Calculated properties

anatase TiO2 (space group I41/amd), Co on Ti's site, in its lowest form at each charge; HSE (remark: an unsure charge correction; the supercell may bias an open shell's anisotropy; not checked against measurements); defect level E(-1/-2) − E_v, hydrostatic strain with ΔV/V₀ = +1.5% 2.302 eV; ε(-1/-2) − E_VBM at +2% biaxial (001) strain 2.203 eV; (-1/-2) charge transition level above the VBM at +1% strain under uniaxial stress along [100], most favorable defect orientation 2.344 eV